Calculated properties

Calculations on a neutral Si-on-C antisite (next to 3 Si and 1 Ti) in TiSiC2 [P3m1] (36-atom cell, from the pure elements) with PBEsol yield an E$_{form}$ of 1.7 eV.
With PBE, we obtain for a neutral Hf vacancy in HfZrO4 [P-4m2] (under +2.4% of biaxial strain in the (001) plane, 48-atom cell, from the pure elements) (remark: doubtful: it includes the strain energy of another functional's geometry) an E$_{form}$ of 15.9 eV.
Calculations on a neutral vacancy (VPd) (site 2 of 2) in dhcp Pd [#194] (36-atom cell, chemical potentials of the pure elements) with PET-MAD-S 1.6 (machine-learned potential) yield an E$_{form}$ of 1.5 eV.
With PET-MAD-S 1.6 (machine-learned potential), we obtain for a neutral Nb-on-Ta antisite defect (NbTa) (site 1 of 2) in titanium tantalum niobium oxide (TiTaNbO$_6$) [#12] (36-atom cell, chemical potentials of the pure elements) an E$_{form}$ of 0.5 eV.
With PBE, we obtain for a neutral missing Zn atom (VZn) (site 5 of 5) in Zn$_5$S$_3$Se$_2$ [#8] (30-atom cell, chemical potentials of the pure elements) an E$_{form}$ of 3.9 eV.
With MACE-MPA-0 (machine-learned potential), we obtain for a neutral missing Zr atom (VZr) in hafnium zirconium oxide (Hf$_3$ZrO$_8$) [#115] (48-atom cell, chemical potentials of the pure elements) an E$_{form}$ of 15.6 eV.
With r²SCAN+rVV10, we obtain for the neutral O interstitial (O$_{\mathrm{i}}$) in VIr$_3$ intermetallic [#221] (32-atom supercell, V-rich conditions) an E$_{form}$ of 1.7 eV.
With r2SCAN, we obtain for a neutral missing Si atom (VSi) (next to 4 Si) in tin silicide (SnSi$_7$) [#215] (32-atom supercell, Si-rich conditions) an E$_{form}$ of 3.0 eV.
Calculations on a neutral N vacancy (next to 3 Al and 1 Ga) in ScGaAl2N4 [Pm] (32-atom cell, from the pure elements) with PBEsol yield an E$_{form}$ of 5.2 eV.
Calculations on the neutral O self-interstitial (O$_{\mathrm{i}}$) in 6H-perovskite LiBa$_3$Ru$_2$O$_9$ (30-atom cell, chemical potentials of the pure elements) with r2SCAN (remark: not the ground state; doubtful: it includes the strain energy of another functional's geometry) yield an E$_{form}$ of 1.4 eV.
Calculations on a neutral missing Ge atom (VGe) (next to 4 Ge) in lead germanide (PbGe$_3$) [#115] (32-atom supercell, Ge-rich conditions) with PBE yield an E$_{form}$ of 1.5 eV.
With AM05, we obtain for a neutral Nb-on-Al antisite in Nb2CuAl [Pmmm] (32-atom cell, from the pure elements) (remark: doubtful: it includes the strain energy of another functional's geometry) an E$_{form}$ of 1.2 eV.
Calculations on a neutral Mg vacancy in rutile MgF2 [P42/mnm] (24-atom cell, F-rich) with SevenNet-0 (machine-learned potential) yield an E$_{form}$ of 1.8 eV.
Calculations on a neutral missing Ga atom (VGa) (site 4 of 6) in Ga$_6$PAs$_2$Sb$_3$ [#6] (24-atom cell, chemical potentials of the pure elements) with PBEsol (remark: doubtful) yield an E$_{form}$ of 2.8 eV.
With PET-OMat-S (machine-learned potential), we obtain for a neutral missing N atom (VN) (site 6 of 8) in indium aluminum nitride (In$_5$Al$_3$N$_8$) [#8] (32-atom cell, chemical potentials of the pure elements) an E$_{form}$ of 2.5 eV.
With PET-OMAD-S (machine-learned potential), we obtain for a neutral As-on-Ge antisite in GeAlAsSe [P4/mmm] (32-atom cell, from the pure elements) an E$_{form}$ of 0.5 eV.
Calculations on a neutral Se vacancy in Cd2SeTe [P3m1] (36-atom cell, from the pure elements) with PBE+D4 (remark: doubtful: it includes the strain energy of another functional's geometry) yield an E$_{form}$ of 2.7 eV.
Calculations on a neutral missing Ga atom (VGa) (site 1 of 2) in gallium aluminum nitride (GaAlN$_2$) [#156] (32-atom cell, chemical potentials of the pure elements) with LDA (remark: doubtful: it includes the strain energy of another functional's geometry) yield an E$_{form}$ of 8.0 eV.
With PBE, we obtain for a neutral N interstitial in marcasite-type RuSb2 [Pnnm] (under +0.8% of biaxial strain in the (001) plane, 24-atom cell, Ru-rich) an E$_{form}$ of 2.5 eV.
Calculations on a neutral missing Hf atom (VHf) (site 1 of 2) in hafnium zirconium carbide (Hf$_4$ZrC$_5$) [#166] (30-atom cell, chemical potentials of the pure elements) with PET-MAD-S 1.6 (machine-learned potential) yield an E$_{form}$ of 9.4 eV.
Calculations on a neutral missing Co atom (VCo) (8-fold site) in Fe$_2$Co$_3$ intermetallic [#139] (25-atom supercell, Fe-rich conditions) with MACE-MPA-0 (machine-learned potential) yield an E$_{form}$ of 1.6 eV.
Calculations on a neutral missing Ta atom (VTa) in tantalum silicide (TaSi$_2$) [#153] (27-atom supercell, Si-rich conditions) with PBEsol yield an E$_{form}$ of 1.9 eV.
With r2SCAN, we obtain for a neutral missing N atom (VN) (site 2 of 3) in Zr$_6$CN$_3$ [#146] (30-atom cell, chemical potentials of the pure elements) an E$_{form}$ of 3.9 eV.
Calculations on a neutral missing N atom (VN) (next to 1 Hf and 5 Zr) in hafnium zirconium nitride (HfZr$_2$N$_3$) [#139] (30-atom cell, chemical potentials of the pure elements) with PET-OMAD-S (machine-learned potential) yield an E$_{form}$ of 3.3 eV.